Computed values

Formula  Space group  System  Functional  Remark  Result  measured
PtIn  P6/mmm  without spin polarization  r2SCAN  -  theoretical density 12.53 g cm⁻³; atomisation energy per atom 4.63 eV/atom; DOS at E_F 0.242 per eV per atom  -
Si2Te  Cmcm  -  r2SCAN  -  heat of formation -0.01 eV/atom  -
Ni47Cu16In  I4/mmm  -  r2SCAN  -  theoretical density 9.32 g cm⁻³; decomposition energy ΔE_d (compound minus competing phases) 64 meV per atom; atomisation energy per atom 4.37 eV/atom; DOS at E_F 0.78 per eV per atom  -
NaTmTe2  R-3m  -  HSE06  4f levels left out  computed band-gap energy 1.85 eV  -
Ca2Mg(PO4)2·2H2O  P-1  -  r2SCAN  -  theoretical density 2.97 g cm⁻³; decomposition energy ΔE_d (compound minus competing phases) -8 meV per atom; atomisation energy per atom 5.09 eV/atom  density 2.99 g/cm³ (collinsite, single crystal, measured specific gravity, may contain some Fe)
Sr2Ir3O8  R-3m  -  HSE06  -  computed min. direct gap 1.27 eV; theoretical density 8.01 g cm⁻³; decomposition energy ΔE_d (compound minus competing phases) 11 meV per atom  -
Ca5Ge2As6  Pbam  -  the study of doping limits (r²SCAN, against HSE06's band edges)  -  E_CBM − E_pin for n-type doping -0.58 eV; p-type pinning energy relative to the VBM -0.51 eV  -
MgVO2  I41/amd  -  r²SCAN+U  -  B_0 177 GPa  -
ErSb24As7S48  Cm  -  r²SCAN+rVV10  4f moments left out  magnetic moment per atom 0.00 Bohr magnetons per atom  -
ZrMoN  P4/nmm  (001) surface  the study of adsorption in HSE06 (starting from r²SCAN's structures)  -  CO adsorption energy (HSE06) -0.60 eV  -
tetragonal Na3SbS4  P-421c  -  a fit to the RPA's screening (on r²SCAN's bands)  -  screening wavenumber 1.19 Å⁻¹  -
Ba3As2P  P-62m  -  HSE06  -  heat of formation -1.21 eV/atom  -
Y7Mn8ScTe8O48  P-1  -  r²SCAN+U  the magnetic order is undecided  magnetic moment per atom 0.00 Bohr magnetons per atom  -
Zr6Ir7Ga16  Fm-3m  (111) surface  r2SCAN  -  surface energy 1.58 J/m^2  -
GdSI  Pmmn  -  r²SCAN+rVV10  -  sliding barrier ΔE_slide 4.31 meV/Å^2  -
AgZnGaSe3  C2221  -  r²SCAN+rVV10  -  B_0 64 GPa  -
Gd2CF2  P-3m1  -  r2SCAN  -  heat of formation -2.59 eV/atom  -
Bi4Sb2S9  C2/c  neutral V(S), S-rich  r²SCAN+rVV10  -  formation energy 1.48 eV  -
Ni2Si (dinickel silicide)  P-62m  (30-32) surface, without spin polarization  r2SCAN  -  WF 4.85 eV  Ni2Si (Pnma): work function 4.79 eV (polycrystal)
DyMnO3 (dysprosium manganite)  P63cm  -  r2SCAN  4f moments left out  net magnetization per magnetic atom after relaxation of the spin directions 0.00 μ_B; magnetisation μ₀M with spins free to rotate 0.00 T  -
ThSc2Fe9  R-3m  (01-15) surface  r2SCAN  -  surface energy 2.06 J/m^2  -
CdZn2S3  Cmc21  -  r²SCAN+U, scaled to measurement  -  Mn²⁺ emission energy (r2SCAN+U) 2.31 eV  -
MgZnSe2  P-4m2  (112) surface  the study of adsorption in HSE06+D4 (starting from r²SCAN+rVV10's structures)  -  O adsorption energy (HSE06+D4) 1.42 eV; S adsorption energy (HSE06+D4) 0.41 eV; difference in adsorption energies ΔE_ads(O) − ΔE_ads(S) from D4-corrected HSE06 1.015 eV  -
TbRhO3  Pnma  -  r2SCAN  -  theoretical density 8.97 g cm⁻³; decomposition energy ΔE_d (compound minus competing phases) -57 meV per atom  -